crystal, system, method, radial distance R of the 4 nearest Si atoms from Sn [angstrom], k_stretch(Sn–Si) for the 4 nearest Si atoms [eV/Å²]
zinc-blende Ge0.5Si0.5, "Sn_{Ge}, ordered model, charge q = 0", PBEsol, 2.53, 7.6